Task: estimate the HISS result for the (001) surface of TiVO4 (P21/m) (17.9 Å film) (remark: doubtful: it includes the strain energy of another functional's geometry).
Answer: surface energy per unit area 0.9 J/m^2

Q: What does GGA-PBEsol give for Mg<sub>6</sub>Pt<sub>5</sub>Ag (0 0 1) (P2/m, monoclinic) (20.5 Å thick layer)?
A: The surface energy per unit area is 1.4 J/m^2.

Q: What does HSE give for the (10-11) surface of Cu6Zn (R-3) (8.5 Å film) (remark: doubtful: it includes the strain energy of another functional's geometry)?
A: The surface energy per unit area is 1.6 J/m^2.

Q: What does GAM give for AuAg<sub>5</sub> (10-10) (P-62m, hexagonal) (17.1 Å thick layer) (remark: doubtful: it includes the strain energy of another functional's geometry)?
A: The surface energy per unit area is 0.7 J/m^2.

Task: estimate the HSE result for the (10-10) surface of Zr3O (R-3c) (6.5 Å film) (remark: doubtful: it includes the strain energy of another functional's geometry).
Answer: surface energy per unit area 1.9 J/m^2

Task: estimate the HSE result for In<sub>2</sub>STe<sub>2</sub> (1 0 0) (Imm2, orthorhombic) (8.7 Å thick layer).
Answer: surface energy per unit area 0.3 J/m^2

Task: estimate the GGA-PBEsol result for Ti<sub>2</sub>Ru<sub>3</sub>Ga (10-10) (P-3m1, trigonal) (11.1 Å thick layer).
Answer: surface energy per unit area 2.8 J/m^2

Q: What does SevenNet-0 (machine-learned potential) give for cubic Li<sub>2</sub>S (1 1 0) (16.1 Å thick layer)?
A: The surface energy per unit area is 0.4 J/m^2.

Task: estimate the PET-OMat-S (machine-learned potential) result for LaYBC<sub>2</sub> (1 0 0) (I4mm, tetragonal) (11.2 Å thick layer) (remark: doubtful: the cells may differ in a second way, such as a distortion that only some of them made, so their differences needn't come from the stated change).
Answer: surface energy per unit area 1.1 J/m^2

Q: What does r²SCAN give for TiRu<sub>5</sub>Si<sub>4</sub> (1 1 0) (P4/mmm, tetragonal) (6.2 Å thick layer)?
A: The surface energy per unit area is 1.9 J/m^2.

Q: What does r²SCAN+SOC give for TiTa<sub>4</sub>W<sub>5</sub> (1 1 0) (P4/mmm, tetragonal) (9.0 Å thick layer) (remark: doubtful: it includes the strain energy of another functional's geometry)?
A: The surface energy per unit area is 2.9 J/m^2.

Q: What does GGA-PBEsol give for ordered ZrSb<sub>0.5</sub>P<sub>0.5</sub> (11-20) (P6<sub>3</sub>/mmc, hexagonal) (7.6 Å thick layer)?
A: The surface energy per unit area is 1.7 J/m^2.

Task: estimate the GGA-PBEsol result for Ta<sub>5</sub>W<sub>4</sub> (1 1 0) (I4/mmm, tetragonal) (6.8 Å thick layer).
Answer: surface energy per unit area 3.0 J/m^2

Task: estimate the HISS result for Au<sub>6</sub>AgSn<sub>8</sub> (11-20) (R-3, rhombohedral) (8.1 Å thick layer) (remark: doubtful: it includes the strain energy of another functional's geometry).
Answer: surface energy per unit area 0.6 J/m^2

Q: What does r²SCAN+rVV10 give for the (110) surface of Sr3BeN2O (P4/mmm) (7.9 Å film)?
A: The surface energy per unit area is 0.8 J/m^2.

Task: estimate the r²SCAN+rVV10 result for CdHgOSe (1 0 0) (Pca2<sub>1</sub>, orthorhombic) (6.7 Å thick layer) (remark: doubtful: it includes the strain energy of another functional's geometry).
Answer: surface energy per unit area 0.5 J/m^2

Q: What does SCAN+rVV10 give for a (10-10)-oriented surface of kotulskite (PdTe) (P6<sub>3</sub>/mmc, hexagonal) (3.6 Å thick layer)?
A: The surface energy per unit area is 0.5 J/m^2.

Q: What does SG4 give for La<sub>2</sub>IrAg (11-20) (R-3m, rhombohedral) (4.2 Å thick layer) (remark: doubtful: it includes the strain energy of another functional's geometry)?
A: The surface energy per unit area is 0.9 J/m^2.

Task: estimate the HSE result for Ca<sub>6</sub>Sn<sub>2</sub>O (10-10) (P-3m1, trigonal) (11.9 Å thick layer) (remark: doubtful: it includes the strain energy of another functional's geometry).
Answer: surface energy per unit area 0.8 J/m^2

Task: estimate the PET-OMat-S (machine-learned potential) result for the (110) surface of Rh3CoGa4 (P4/mmm) (4.2 Å film).
Answer: surface energy per unit area 1.3 J/m^2

Task: estimate the PET-OMAD-S (machine-learned potential) result for the (110) surface of AuCu (I41/amd) (12.0 Å film).
Answer: surface energy per unit area 1.5 J/m^2

Task: estimate the SOGGA result for NbWMo<sub>2</sub>C<sub>2</sub> (0 0 1) (P2<sub>1</sub>, monoclinic) (12.1 Å thick layer) (remark: doubtful: it includes the strain energy of another functional's geometry).
Answer: surface energy per unit area 3.7 J/m^2

Q: What does r²SCAN+SOC give for VRuAg<sub>2</sub> (1 0 1) (P4/nmm, tetragonal) (8.6 Å thick layer) (remark: doubtful: it includes the strain energy of another functional's geometry)?
A: The surface energy per unit area is 1.9 J/m^2.

Task: estimate the r²SCAN+D3(BJ)-ATM+SOC result for AuGaS<sub>2</sub> (0 1 0) (Cc, monoclinic) (16.8 Å thick layer) (remark: doubtful: it includes the strain energy of another functional's geometry).
Answer: surface energy per unit area 0.5 J/m^2